{"compound": "rutile (titania)", "system": "Mn_Ti, charge 0, spin 3/2, about D2h symmetry, nucleus: Ti with 6 O at 1.92 to 2.00 Å, 3.56 Å from the atom with the most spin, mean of 4 alike", "method": "HSE06", "remark": "hardly checked against measurements for such a metal", "⁴⁷Ti principal hyperfine coupling constant (smallest in magnitude) [MHz]": -0.15, "⁴⁷Ti hyperfine matrix eigenvalue with the second-largest absolute value [MHz]": -0.20, "principal titanium-47 hyperfine parameter of greatest magnitude [MHz]": -0.54, "core-polarization contribution to the ⁴⁷Ti isotropic hyperfine coupling [MHz]": 0.09}